First-principles data

Compound & Symmetry & Case & Functional & Average surface stress (fxx + fyy)/2 (positive in tension) [N/m] \\
\hline
tetragonal GeMgPt5 & P4/mmm, #123 & (001) face, half a layer of Ge termination above 2 Pt & r²SCAN & 0.6 \\